Computed values

Compound; Space group; Functional; Remark; Average volume per atom [A^3/atom]
Pb4SnSe2Te3; C2/m, No. 12; DFT (PBEsol); doubtful: it relaxed to a cell whose proportions differ from the given one's by over 8%; 31
Ru6GaGe; P-6m2, No. 187; HSE06 hybrid DFT; -; 13
Mo3W3Si2; R32; HSE06 hybrid DFT; -; 15
Ho2PdZn; P4/mmm; SevenNet-l3i5 (machine-learned potential); -; 22
Sc2ZnGa; Fm-3m, No. 225; DFT (PBEsol); -; 18
TaNiAl2; P4/mmm; DFT (PBEsol); -; 14
magnesium tin nitride; Pna2_1, No. 33; r2SCAN meta-GGA; -; 14
Mg2Zn2Al; P4/mbm, No. 127; N12; -; 18